| formula | space group | system | theory | remark | result |
|---|---|---|---|---|---|
| BiInSe2 | R3m | - | r2SCAN meta-GGA | - | volume 30.3 Å³ per atom |
| AlBN2 | P3m1 | (0001) biaxial strain, ε = -1% | DFT (PBEsol) | - | energy relative to the unstrained cell 2.980 meV/atom; mean in-plane stress, positive in tension -5.802 GPa |
| Mn2Au3Cu | P4/mmm | - | r2SCAN meta-GGA | - | density of states within about 0.4 eV of the Fermi level 0.400 states/eV per atom; highest zone-centre vibration of the computed cell 198.6 cm⁻¹; largest spin moment on one atom 4.295 μB |
| CsLuSSe | R3m | - | PET-OMAD-S (machine-learned potential) | without LO-TO splitting | highest zone-center phonon frequency 234 cm⁻¹ |